Calculated properties

formula & symmetry & method & result \\
\hline
BiPaPuO$_6$ & C2/m, no. 12 & HSE & HSE06 Young's modulus 184 GPa; shear modulus (HSE06) 68 GPa; B (HSE06) 197 GPa; acoustic impedance 55.6 MRayl \\
Be$_4$Ni$_3$Al$_5$O$_{16}$ & P1, no. 1 & HSE & HSE06 Young's modulus 339 GPa; shear modulus μ 135.2 GPa; B (HSE06) 229 GPa \\